* orthorhombic Co2SrO4 in Pmmn: r²SCAN+U modulus of rigidity 71.2 GPa, E 185 GPa, Poisson's ratio (μ) 0.30, D_calc 5.57 g cm⁻³, bulk modulus 156 GPa, universal elastic anisotropy index 1.9
* tetragonal ordered Mg0.25Hg0.5Cd0.25S in I-42m: r²SCAN+rVV10 modulus of rigidity 15.2 GPa, E 42.2 GPa, Poisson's ratio (μ) 0.39, D_calc 5.62 g cm⁻³, bulk modulus 61.6 GPa, universal elastic anisotropy index 1.4
* tetragonal GaCo2Sc3 in P4/mmm: r²SCAN modulus of rigidity 65.4 GPa, E 160 GPa, Poisson's ratio (μ) 0.22, D_calc 5.35 g cm⁻³, bulk modulus 95.1 GPa, universal elastic anisotropy index 0.11
* hexagonal AlTaTi in P63/mmc: r²SCAN modulus of rigidity 94.3 GPa, E 236 GPa, Poisson's ratio (μ) 0.25, D_calc 8.56 g cm⁻³, bulk modulus 156 GPa, universal elastic anisotropy index 0.18
* BaGa2AlGe in Imm2: r²SCAN modulus of rigidity 31.3 GPa, E 78.6 GPa, Poisson's ratio (μ) 0.26, D_calc 5.50 g cm⁻³, bulk modulus 53.7 GPa, universal elastic anisotropy index 1.1
* monoclinic Y5LaSe6 in C2/m: r²SCAN modulus of rigidity 34.6 GPa, E 91.0 GPa, Poisson's ratio (μ) 0.32, D_calc 5.94 g cm⁻³, bulk modulus 82.1 GPa, universal elastic anisotropy index 4.3
* orthorhombic AgCu3 in Pmmn: r²SCAN modulus of rigidity 37.5 GPa, E 103 GPa, Poisson's ratio (μ) 0.38, D_calc 9.56 g cm⁻³, bulk modulus 140 GPa, universal elastic anisotropy index 6.7
* cubic Cr2Cu3CaSb2O12 in Pn-3: r²SCAN+U modulus of rigidity 112 GPa, E 285 GPa, Poisson's ratio (μ) 0.27, D_calc 6.17 g cm⁻³, bulk modulus 210 GPa, universal elastic anisotropy index 0.12
* orthorhombic ordered Ga0.25Al0.75 in Pmmm: r²SCAN modulus of rigidity 24.9 GPa, E 67.9 GPa, Poisson's ratio (μ) 0.36, D_calc 3.87 g cm⁻³, bulk modulus 83.2 GPa, universal elastic anisotropy index 0.34
* monoclinic neodymium iodate in P21/c: r²SCAN modulus of rigidity 24.6 GPa, E 60.5 GPa, Poisson's ratio (μ) 0.23, D_calc 5.50 g cm⁻³, bulk modulus 35.8 GPa, universal elastic anisotropy index 0.65; vs experiment: Nd(IO3)3 (phase not stated): density = 5.44 g/cm³ (calculated X-ray density)
* monoclinic RuCaSr in C2/m: r²SCAN+rVV10 modulus of rigidity 13.5 GPa, E 34.7 GPa, Poisson's ratio (μ) 0.29, D_calc 3.76 g cm⁻³, bulk modulus 25.6 GPa, universal elastic anisotropy index 1.1
* CaSn(SO4)2 in P-3m1: r²SCAN modulus of rigidity 17.6 GPa, E 48.5 GPa, Poisson's ratio (μ) 0.38, D_calc 3.28 g cm⁻³, bulk modulus 65.2 GPa, universal elastic anisotropy index 4.4
* rhombohedral Fe3V2WP6O24 in R3: r²SCAN+U modulus of rigidity 62.2 GPa, E 163 GPa, Poisson's ratio (μ) 0.31, D_calc 3.85 g cm⁻³, bulk modulus 140 GPa, universal elastic anisotropy index 0.08
* hexagonal Sn3IrNi2Sc3 in P-62m: r²SCAN modulus of rigidity 51.6 GPa, E 136 GPa, Poisson's ratio (μ) 0.31, D_calc 8.10 g cm⁻³, bulk modulus 117 GPa, universal elastic anisotropy index 1.6
* orthorhombic CoMoTi4 in Cmmm: r²SCAN modulus of rigidity 60.0 GPa, E 157 GPa, Poisson's ratio (μ) 0.31, D_calc 6.14 g cm⁻³, bulk modulus 134 GPa, universal elastic anisotropy index 0.20
* Ca2SnBi5 in Cmmm: r²SCAN+rVV10 modulus of rigidity 9.0 GPa, E 25.5 GPa, Poisson's ratio (μ) 0.42, D_calc 8.73 g cm⁻³, bulk modulus 50.7 GPa, universal elastic anisotropy index 3.7
* cubic Ir7Er4Ge6 in Im-3m: r²SCAN modulus of rigidity 109 GPa, E 271 GPa, Poisson's ratio (μ) 0.25, D_calc 14.2 g cm⁻³, bulk modulus 179 GPa, universal elastic anisotropy index 0.03
* BaCu2In in R-3m: r²SCAN modulus of rigidity 20.1 GPa, E 53.1 GPa, Poisson's ratio (μ) 0.32, D_calc 6.26 g cm⁻³, bulk modulus 46.9 GPa, universal elastic anisotropy index 1.9
* monoclinic dithallium tritelluride in Cc: r²SCAN+rVV10 modulus of rigidity 7.8 GPa, E 20.9 GPa, Poisson's ratio (μ) 0.34, D_calc 7.53 g cm⁻³, bulk modulus 22.1 GPa, universal elastic anisotropy index 0.64; vs experiment: density = 7.988 g/cm³ (monoclinic, X-ray density, X-ray diffraction)
* orthorhombic AgRh5Sc6 in Immm: r²SCAN modulus of rigidity 40.7 GPa, E 111 GPa, Poisson's ratio (μ) 0.36, D_calc 7.24 g cm⁻³, bulk modulus 137 GPa, universal elastic anisotropy index 0.94
* orthorhombic GaNbGe in Cmcm: r²SCAN modulus of rigidity 95.8 GPa, E 236 GPa, Poisson's ratio (μ) 0.23, D_calc 8.00 g cm⁻³, bulk modulus 143 GPa, universal elastic anisotropy index 0.33
* rhombohedral As8Se9 in R-3m: r²SCAN+rVV10 modulus of rigidity 25.4 GPa, E 62.9 GPa, Poisson's ratio (μ) 0.24, D_calc 5.56 g cm⁻³, bulk modulus 32.4 GPa, universal elastic anisotropy index 2.5
* triclinic MoCrTe4 in P1: r²SCAN+rVV10 modulus of rigidity 17.0 GPa, E 43.4 GPa, Poisson's ratio (μ) 0.28, D_calc 6.98 g cm⁻³, bulk modulus 30.1 GPa, universal elastic anisotropy index 2.3
* tetragonal SnLa2CaC in P4/mmm: r²SCAN modulus of rigidity 45.4 GPa, E 109 GPa, Poisson's ratio (μ) 0.20, D_calc 5.44 g cm⁻³, bulk modulus 60.7 GPa, universal elastic anisotropy index 0.02
* orthorhombic VTi2Ge6 in C222: r²SCAN modulus of rigidity 106 GPa, E 250 GPa, Poisson's ratio (μ) 0.18, D_calc 7.02 g cm⁻³, bulk modulus 131 GPa, universal elastic anisotropy index 0.11
* tetragonal RuMn3Y2Si4 in P-4m2: r²SCAN modulus of rigidity 81.0 GPa, E 197 GPa, Poisson's ratio (μ) 0.22, D_calc 5.58 g cm⁻³, bulk modulus 116 GPa, universal elastic anisotropy index 0.06
* monoclinic MoZnSr2O6 in P21/c: r²SCAN modulus of rigidity 60.3 GPa, E 159 GPa, Poisson's ratio (μ) 0.32, D_calc 5.78 g cm⁻³, bulk modulus 149 GPa, universal elastic anisotropy index 0.43
* orthorhombic RuZrSc2 in Imm2: r²SCAN modulus of rigidity 54.6 GPa, E 137 GPa, Poisson's ratio (μ) 0.25, D_calc 5.76 g cm⁻³, bulk modulus 91.8 GPa, universal elastic anisotropy index 0.16
* tetragonal GaAg4Mg in P4/mmm: r²SCAN modulus of rigidity 16.3 GPa, E 46.0 GPa, Poisson's ratio (μ) 0.41, D_calc 8.38 g cm⁻³, bulk modulus 85.1 GPa, universal elastic anisotropy index 19
* tetragonal ZnRuFe2C in P4/mmm: r²SCAN modulus of rigidity 95.9 GPa, E 247 GPa, Poisson's ratio (μ) 0.29, D_calc 8.24 g cm⁻³, bulk modulus 190 GPa, universal elastic anisotropy index 0.73
* tetragonal Mo6VNb in P4/mmm: r²SCAN modulus of rigidity 108 GPa, E 283 GPa, Poisson's ratio (μ) 0.31, D_calc 9.59 g cm⁻³, bulk modulus 252 GPa, universal elastic anisotropy index 0.41
* monoclinic Rh4Nd4Ge3 in C2/c: r²SCAN modulus of rigidity 39.0 GPa, E 104 GPa, Poisson's ratio (μ) 0.34, D_calc 8.85 g cm⁻³, bulk modulus 106 GPa, universal elastic anisotropy index 0.38